Simulation summary

1. ZB gallium monoarsenide, tellurium replacing arsenic (Te_As), q = +1: r2SCAN nearest-neighbor Te–Ga distance (4 Ga atoms) 2.69 angstrom, Te–Ga bond-stretching force constant (4 nearest Ga neighbours) 3.8 eV/Å²